| crystal | space group | method | vt (polycrystal) [km/s] | Debye characteristic temperature from elastic data [K] |
|---|---|---|---|---|
| CoTiGe | P63mc, No. 186 | DFT-PBEsol | 3.003 | 420.4 |